RbS3YZn (Cmcm, no. 63) was studied in r²SCAN+rVV10, where its rubidium electric field gradient (V_zz) equals 1.94 ×10²¹ V/m², its asymmetry parameter of the electric field gradient at Rb equals 0.40, its magnitude of C_Q(Rb) equals 6.27 MHz, its highest NQR transition frequency for Rb equals 3.22 MHz, its yttrium electric field gradient (V_zz) equals 3.99 ×10²¹ V/m² and its asymmetry parameter of the electric field gradient at Y equals 0.37.

Within r²SCAN, Hf2SnZr (P4/mmm, no. 123) is found to have a hafnium electric field gradient (V_zz) of -23.3 ×10²¹ V/m², an asymmetry parameter of the electric field gradient at Hf of 0.12, a magnitude of C_Q(Hf) of 1900 MHz, a highest NQR transition frequency for Hf of 406 MHz, a zirconium electric field gradient (V_zz) of -8.16 ×10²¹ V/m² and an asymmetry parameter of the electric field gradient at Zr of 0.00.

Br2Sr (Pnma, no. 62) was studied in r²SCAN+rVV10, where its strontium electric field gradient (V_zz) equals 1.19 ×10²¹ V/m², its asymmetry parameter of the electric field gradient at Sr equals 0.80, its magnitude of C_Q(Sr) equals 8.79 MHz and its highest NQR transition frequency for Sr equals 1.39 MHz.

B2BaLaPt8 (P6/mmm, no. 191) was studied in r²SCAN, where its barium electric field gradient (V_zz) equals 17.2 ×10²¹ V/m², its asymmetry parameter of the electric field gradient at Ba equals 0.00, its magnitude of C_Q(Ba) equals 98.3 MHz, its highest NQR transition frequency for Ba equals 49.2 MHz, its lanthanum electric field gradient (V_zz) equals 18.3 ×10²¹ V/m² and its asymmetry parameter of the electric field gradient at La equals 0.00.

MnNi4Pt4 (I4/mmm, no. 139) was studied in r²SCAN, where its manganese electric field gradient (V_zz) equals 2.93 ×10²¹ V/m², its asymmetry parameter of the electric field gradient at Mn equals 0.00, its magnitude of C_Q(Mn) equals 23.4 MHz, its highest NQR transition frequency for Mn equals 7.02 MHz, its nickel electric field gradient (V_zz) equals 2.29 ×10²¹ V/m² and its asymmetry parameter of the electric field gradient at Ni equals 0.67.

Within r²SCAN+rVV10, Sr2ZnSe3 (Pnma) is found to have a zinc electric field gradient (V_zz) of -1.69 ×10²¹ V/m², an asymmetry parameter of the electric field gradient at Zn of 0.25, a magnitude of C_Q(Zn) of 4.97 MHz and a highest NQR transition frequency for Zn of 1.47 MHz.

Within r²SCAN, AlB2Cr2 (Cmmm, no. 65) is found to have a chromium electric field gradient (V_zz) of -1.64 ×10²¹ V/m², an asymmetry parameter of the electric field gradient at Cr of 0.77, a magnitude of C_Q(Cr) of 5.94 MHz, a highest NQR transition frequency for Cr of 3.25 MHz, an aluminum electric field gradient (V_zz) of -0.75 ×10²¹ V/m² and an asymmetry parameter of the electric field gradient at Al of 0.41.

Within r²SCAN, AsFO4Ti (C2/c, no. 15) is found to have a titanium electric field gradient (V_zz) of 7.35 ×10²¹ V/m², an asymmetry parameter of the electric field gradient at Ti of 0.12, a magnitude of C_Q(Ti) of 43.9 MHz, a highest NQR transition frequency for Ti of 9.39 MHz, an arsenic electric field gradient (V_zz) of -3.01 ×10²¹ V/m² and an asymmetry parameter of the electric field gradient at As of 0.94.

Within r²SCAN, Fe2GeTi (P4/mmm, no. 123) is found to have an iron electric field gradient (V_zz) of -4.04 ×10²¹ V/m², an asymmetry parameter of the electric field gradient at Fe of 0.21, a titanium electric field gradient (V_zz) of -2.62 ×10²¹ V/m², an asymmetry parameter of the electric field gradient at Ti of 0.00, a magnitude of C_Q(Ti) of 15.6 MHz and a highest NQR transition frequency for Ti of 3.35 MHz.

Ag2Al3HfNiZr2 (Amm2, no. 38) was studied in r²SCAN, where its hafnium electric field gradient (V_zz) equals -12.8 ×10²¹ V/m², its asymmetry parameter of the electric field gradient at Hf equals 0.37, its magnitude of C_Q(Hf) equals 1041 MHz, its highest NQR transition frequency for Hf equals 220 MHz, its zirconium electric field gradient (V_zz) equals -5.22 ×10²¹ V/m² and its asymmetry parameter of the electric field gradient at Zr equals 0.70.

Ga3IrRh2 (P4/mmm, no. 123) was studied in r²SCAN, where its rhodium electric field gradient (V_zz) equals 0.10 ×10²¹ V/m² and its asymmetry parameter of the electric field gradient at Rh equals 0.00.

Within r²SCAN, MgPd6Si4 (P-6m2) is found to have a magnesium electric field gradient (V_zz) of -0.36 ×10²¹ V/m², an asymmetry parameter of the electric field gradient at Mg of 0.00, a magnitude of C_Q(Mg) of 1.72 MHz and a highest NQR transition frequency for Mg of 0.515 MHz.

Within r²SCAN+U, AcNa2O6Pu (P21/c, no. 14) is found to have a sodium electric field gradient (V_zz) of -0.84 ×10²¹ V/m², an asymmetry parameter of the electric field gradient at Na of 0.40, a magnitude of C_Q(Na) of 2.11 MHz, a highest NQR transition frequency for Na of 1.08 MHz, an actinium electric field gradient (V_zz) of -29.7 ×10²¹ V/m² and an asymmetry parameter of the electric field gradient at Ac of 0.68.

At2Pb (R-3m, no. 166) was studied in r²SCAN+rVV10, where its lead electric field gradient (V_zz) equals -0.44 ×10²¹ V/m², its asymmetry parameter of the electric field gradient at Pb equals 0.00, its astatine electric field gradient (V_zz) equals 11.0 ×10²¹ V/m² and its asymmetry parameter of the electric field gradient at At equals 0.00.

Within r²SCAN+U+rVV10, CoCsI4Tl (P21/m, no. 11) is found to have a cobalt electric field gradient (V_zz) of 1.02 ×10²¹ V/m², an asymmetry parameter of the electric field gradient at Co of 0.81, a magnitude of C_Q(Co) of 10.3 MHz and a highest NQR transition frequency for Co of 2.06 MHz.

AgNi4Sc (F-43m, no. 216) was studied in r²SCAN, where its scandium electric field gradient (V_zz) equals 0.00 ×10²¹ V/m², its nickel electric field gradient (V_zz) equals -0.30 ×10²¹ V/m², its asymmetry parameter of the electric field gradient at Ni equals 0.00, its magnitude of C_Q(Ni) equals 1.19 MHz, its highest NQR transition frequency for Ni equals 0.596 MHz and its silver electric field gradient (V_zz) equals 0.00 ×10²¹ V/m².

CrMn3Rh12 (P4/mmm, no. 123) was studied in r²SCAN, where its chromium electric field gradient (V_zz) equals -0.59 ×10²¹ V/m², its asymmetry parameter of the electric field gradient at Cr equals 0.00, its magnitude of C_Q(Cr) equals 2.15 MHz and its highest NQR transition frequency for Cr equals 1.07 MHz.

Within r²SCAN, Rh2W (Pnma, no. 62) is found to have a tungsten electric field gradient (V_zz) of 3.54 ×10²¹ V/m² and an asymmetry parameter of the electric field gradient at W of 0.45.

COSc2 (R-3m, no. 166) was studied in r²SCAN, where its oxygen electric field gradient (V_zz) equals -1.35 ×10²¹ V/m², its asymmetry parameter of the electric field gradient at O equals 0.00, its magnitude of C_Q(O) equals 0.834 MHz and its highest NQR transition frequency for O equals 0.250 MHz.

Within r²SCAN, F8KLi2Pb (P-1, no. 2) is found to have a potassium electric field gradient (V_zz) of -1.67 ×10²¹ V/m², an asymmetry parameter of the electric field gradient at K of 0.88, a magnitude of C_Q(K) of 2.44 MHz, a highest NQR transition frequency for K of 1.37 MHz, a lithium electric field gradient (V_zz) of 0.167 ×10²¹ V/m² and an asymmetry parameter of the electric field gradient at Li of 0.24.

Mo3Ta3W2 (Immm, no. 71) was studied in r²SCAN, where its tungsten electric field gradient (V_zz) equals -4.22 ×10²¹ V/m² and its asymmetry parameter of the electric field gradient at W equals 0.37.

Within r²SCAN, BaLa2Mn6Si6 (I4/mmm) is found to have a barium electric field gradient (V_zz) of -3.38 ×10²¹ V/m², an asymmetry parameter of the electric field gradient at Ba of 0.00, a magnitude of C_Q(Ba) of 19.3 MHz, a highest NQR transition frequency for Ba of 9.64 MHz, a lanthanum electric field gradient (V_zz) of -0.29 ×10²¹ V/m² and an asymmetry parameter of the electric field gradient at La of 0.00.

Ba3Ga2Sn4 (C2/m, no. 12) was studied in r²SCAN, where its gallium electric field gradient (V_zz) equals -3.42 ×10²¹ V/m², its asymmetry parameter of the electric field gradient at Ga equals 0.99, its magnitude of C_Q(Ga) equals 14.1 MHz and its highest NQR transition frequency for Ga equals 8.14 MHz.

Mg2PaNpO8 (Cmmm) was studied in r²SCAN, where its magnesium electric field gradient (V_zz) equals -1.67 ×10²¹ V/m², its asymmetry parameter of the electric field gradient at Mg equals 0.84, its magnitude of C_Q(Mg) equals 8.06 MHz and its highest NQR transition frequency for Mg equals 2.19 MHz.